Simulation summary

Calculations on the PtSi/Si(100) interface, with Ag segregated at the interface with r²SCAN yield an interface energy per unit area of 0.84 J/m^2.

With r²SCAN, we obtain for LaRh2 on AlGaN2(0001) an interface energy per unit area of 1.04 J/m^2.

Calculations on TaC on ZnO(000-1) with r²SCAN yield an interface energy per unit area of -1.21 J/m^2.

With r²SCAN, we obtain for the NiSi/GaSb(110) interface an interface energy per unit area of 0.99 J/m^2.

Calculations on HfC on Si(001) with r²SCAN yield an interface energy per unit area of 1.49 J/m^2.

Calculations on NiSi2 on Si(001), with segregated Ge with r²SCAN yield an interface energy per unit area of 0.51 J/m^2.

With r²SCAN, we obtain for the TiSi2/AlGaN2(0001) interface an interface energy per unit area of 1.30 J/m^2.

Calculations on the Nb3Ga2/Si(100) interface with r²SCAN yield an interface energy per unit area of 1.20 J/m^2.

With r²SCAN, we obtain for the ZrZn/AlGaN2(0001) interface an interface energy per unit area of 0.06 J/m^2.

With r²SCAN, we obtain for the LaNi5/GaN(000-1) interface an interface energy per unit area of 0.98 J/m^2.

Calculations on NiZn on Si(111) with r²SCAN yield an interface energy per unit area of 0.09 J/m^2.

With r²SCAN, we obtain for the V2B3/3C-SiC(100) interface an interface energy per unit area of 2.56 J/m^2.

Calculations on the AuIn2/diamond(110) interface with r²SCAN yield an interface energy per unit area of 4.30 J/m^2.

Calculations on the PdPb2/ZnO(000-1) interface with r²SCAN yield an interface energy per unit area of 1.03 J/m^2.

With r²SCAN, we obtain for the AuAl2/AlSb(001) interface an interface energy per unit area of 0.85 J/m^2.

Calculations on the Tb/AlP(001) interface with r²SCAN yield an interface energy per unit area of -1.91 J/m^2.

Calculations on the TiSi/Si(110) interface, with Te segregated at the interface with r²SCAN yield an interface energy per unit area of 1.29 J/m^2.

With r²SCAN, we obtain for the ZrC/GaN(0001) interface an interface energy per unit area of 0.39 J/m^2.

Calculations on HfZn2 on GaN(0001) with r²SCAN yield an interface energy per unit area of 0.09 J/m^2.

Calculations on Hf2Ga3 on β-Ga2O3(100) with r²SCAN yield an interface energy per unit area of -0.26 J/m^2.

With r²SCAN, we obtain for the NbIr/Si(110) interface an interface energy per unit area of 0.00 J/m^2.

With r²SCAN, we obtain for the HfSi2/InP(100) interface an interface energy per unit area of 0.09 J/m^2.

With r²SCAN, we obtain for the Nb5Si3/Si(100) interface, with Se segregated at the interface an interface energy per unit area of 1.37 J/m^2.

With r²SCAN, we obtain for the Pd2Si/β-Ga2O3(-201) interface an interface energy per unit area of 1.53 J/m^2.